First-principles data

Formula, Case, Theory, Remark, ⁹⁵Mo nuclear quadrupole coupling constant [MHz]
diamond cubic elemental silicon, "Mo_i defect, charge +1, spin 1/2, about C3v symmetry, nucleus: Mo with 10 Si at 2.43 to 2.80 Å, part of the defect and with the most spin", DD-PBE0 on HSE06 geometries, not checked against measurements; sensitive to the k-mesh, -1.24